DFT results

crystal & system & functional & remark & result \\
\hline
beta-Si$_{3}$N$_{4}$ & defect pair of a Ge dopant on a Si site and an O interstitial (Ge$_{\mathrm{Si}}$–O$_{\mathrm{i}}$), charge -1, spin 1/2, about C1 symmetry, nucleus: N with 3 Si at 1.74 to 1.75 Å, 2.54 Å from the atom with the most spin & DFT-HSE06 & this charge is never the stable one & principal component of A(¹⁴N) with the smallest absolute value 2.02 MHz; ¹⁴N A-tensor eigenvalue of intermediate magnitude 2.04 MHz; largest-magnitude principal component of the nitrogen-14 hyperfine interaction 11.6 MHz; core polarisation term of the ¹⁴N isotropic HFCC -2.97 MHz \\
reaction CF3C(O)2CHC(CF3)O* → hfac* + O* on Rh(111) & hfac: hexafluoroacetylacetonate & RPBE//rev-vdW-DF2 & - & transition-state energy relative to the adsorbed reactant 0.39 eV \\
O-vacancy defect near the interface of an amorphous SiO$_{2}$ film on amorphous InGaZnO$_{4}$ & 3.1 Å into the amorphous InGaZnO4 from interface 2, total charge 0, reaction: the O vacancy + H2 → 2 H on its cations & DFT-HSE06 & one path at one site in one model; an end point may not be fully relaxed; more than one step, with one saddle converged; not checked against measurements & TS energy referenced to the separated reactants, neutral site and gas-phase H$_{2}$ 1.34 eV \\
amorphous InGaZnO4 of low density (5.53 g/cm³) & O atom (neighbours Zn at 1.93 Å (which has 3 O), Zn at 1.98 Å (4 O), Zn at 2.07 Å (5 O), In at 2.41 Å (6 O); 4.96 Å from the defect) at an O vacancy holding one H (charge 0; as H on metal; the missing O was bonded to 3 In and 1 Ga; nearest metals Ga at 1.9 Å, In at 2.6 Å, In at 2.6 Å, In at 3.2 Å and Ga at 3.2 Å) & HSE06 on r²SCAN geometries & not checked against measurements; a learned potential made the glass; this form is never the stable one in HSE06 & ¹⁷O isotropic hyperfine coupling constant -22.4 MHz; principal ¹⁷O hyperfine coupling constant of smallest magnitude -8.4 MHz; oxygen-17 principal hyperfine parameter A of intermediate magnitude -8.7 MHz; principal ¹⁷O HFCC (largest in magnitude) -50.1 MHz \\